Simulation summary

rhombohedral ZnIn4P4S [R3m]
functional: PBEsol
CBM effective mass: 0.06 m₀

rhombohedral In2Al5Sb4As3 [R3m]
functional: r²SCAN+D4
atomic volume: 27.9 A^3/atom

tetragonal YHfZr2N [P4/mmm], in the ScHfZr2N lattice
functional: r2SCAN
bulk resistivity × MFP, c direction: 12.88 10⁻¹⁶ Ω m²

trigonal MgCdZn4Te6 [P3m1]
functional: PBEsol
elastic constant C13: 27.35 GPa
elastic constant C33: 88.46 GPa
elastic constant C44: 14.66 GPa
VRH Poisson's ratio: 0.320
polycrystalline longitudinal elastic wave velocity vl: 3.591 km/s
isotropic aggregate VS: 1.846 km/s

monoclinic ordered SiTe1.5S0.5 [C2]
functional: PET-MAD-S 1.6 (machine-learned potential)
bulk modulus B0: 22 GPa

rhombohedral ordered In0.5Al0.5Sb [R3m], biaxial ε∥ = -0.75%, (0001) plane
functional: PET-OMAD-S (machine-learned potential)
ΔE vs. the undeformed cell: 1.153 meV atom⁻¹
mean biaxial stress (tension positive): -0.746 GPa

rhombohedral ScBiSbInO6 [R3]
functional: PBEsol
static dielectric constant κ: 21.3

VWN [Imma]
functional: PET-MAD-S 1.6 (machine-learned potential)
lowest Γ-point phonon frequency excluding acoustic modes (imaginary reported as negative): 128.2 cm-1

tetragonal ordered Zr0.5Ti0.5NiGe2 [P4mm], at a pressure of 5 GPa
functional: MACE-MPA-0 (machine-learned potential)
lowest Γ-point phonon frequency excluding acoustic modes (imaginary reported as negative): 92.25 cm-1

rhombohedral SnZrCl6 [R-3]
functional: PBEsol
Voigt–Reuss–Hill shear modulus: 10.02 GPa
aggregate Young's modulus Y (VRH): 24.66 GPa
elastic constant C11: 26.64 GPa
elastic constant C12: 4.35 GPa
elastic constant C13: 11.88 GPa

cubic ScZrSi4 [F-43m]
functional: HSE06
remark: without LO-TO splitting
highest optical phonon frequency at Γ: 393 cm-1

tetragonal ordered Ga0.5Al0.5N [P4/mmm]
functional: WC
lowest Γ-point phonon frequency excluding acoustic modes (imaginary reported as negative): 233.0 cm-1

trigonal BaLaIr [P3m1]
functional: PET-MAD-S 1.6 (machine-learned potential)
bulk modulus B0: 29 GPa

Hf4Si3Ge [Pm]
functional: PBEsol
atomic volume: 16.9 A^3/atom

NiCoS2 [R-3m]
functional: r2SCAN
lowest Γ-point phonon frequency excluding acoustic modes (imaginary reported as negative): 119.5 cm-1

rhombohedral CsTl2InCl6 [R3]
functional: PET-OMat-S (machine-learned potential)
lowest Γ-point phonon frequency excluding acoustic modes (imaginary reported as negative): 27.16 cm-1